Computed values

When tantalum ruthenium aluminum boride (Ta₂Ru₅AlB₂) [P4/mbm] is calculated with DFT-PBE, the heat of formation is -0.59 eV atom⁻¹.
We ran r2SCAN+U on barium cobalt niobium oxide (Ba₆Co₅NbO₁₇) [P4̄2m] and found that its net magnetic moment μ is 0.00 Bohr magnetons per atom.
We ran r2SCAN+rVV10 on copper chromium selenide (Cu₂Cr₅Se₈) [R3̄m] (element: Cu) and found that its binding energy averaged over all Cu atoms in the crystal is 0.41 eV atom⁻¹, its Cu-induced volumetric strain with respect to the empty framework is 9.1 %, its energy of the fully Cu-extracted structure relative to competing phases is 67 meV per atom, its average binding energy per Cu atom is 0.41 eV and its energy above hull (E_hull) of the Cu-free host framework is 67 meV per atom.
We ran DFT-PBE on CaCrO4 [I41/amd] and found that its net magnetic moment μ is 0.00 Bohr magnetons per atom.
When barium lanthanum manganese oxide (Ba₂La₂Mn₄O₁₁) [Cmmm] is calculated with r2SCAN+U, the density is 6.40 g/cc and the E_hull (compound itself excluded from the hull) is -23 meV per atom.
When Ta₆GeTe₂ [I4/mmm] is calculated with DFT-PBE, the volume is 20.8 Å^3/atom.
We ran r2SCAN+U on potassium nickel iridium oxide (K₂NiIrO₆) [C2/c] and found that its net magnetic moment μ is 0.00 Bohr magnetons per atom.
We ran hybrid DFT (HSE06) on Li₄GeO₃(O₂) [Pmn2₁] and found that its calculated bandgap is 3.08 eV.
We ran r2SCAN0 on Mg2SiO4 [Cmc21] and found that its calculated lowest direct bandgap is 8.35 eV, its density is 3.93 g/cc and its E_hull (compound itself excluded from the hull) is 205 meV per atom. In the lab, Mg2SiO4 (forsterite, Pnma) shows a band gap of 8.7 eV (300 K, normal-incidence specular reflectance) and a density of 3.222 g/cm³.
When thorium germanate [P4/nbm] is calculated with DFT (r2SCAN), the net magnetic moment μ is 0.00 Bohr magnetons per atom.
When copper magnesium scandium sulfide (CuMgScS₃) [P6₃mc] is calculated with r2SCAN+rVV10, the net magnetic moment μ is 0.00 Bohr magnetons per atom.
When Ba₃GaS₄Cl [Pnma] is calculated with hybrid DFT (HSE06), the calculated lowest direct bandgap is 4.19 eV.
We ran r2SCAN+U+rVV10 on potassium nickel chromium fluoride (KNi₂CrF₈) [C2/m] (remark: the magnetic order is undecided) and found that its net magnetic moment μ is 0.08 Bohr magnetons per atom.
We ran r2SCAN+U on lithium vanadium oxide (LiV₄O₈) [P1] and found that its largest site-resolved magnetic moment is 1.39 Bohr magnetons, its magnetization is 0.47 T and its energetic preference for ferromagnetism over the lowest-lying alternative ordering is 24 meV per magnetic atom.
We ran DFT (r2SCAN) on CsYZn3Se5 [R3m] and found that its density is 5.09 g/cc, its E_hull (compound itself excluded from the hull) is 52 meV per atom and its E_coh per atom is 3.47 eV atom⁻¹.
When CsK2AuO2 [Pnnm] is calculated with hybrid DFT (HSE06), the calculated bandgap is 2.97 eV.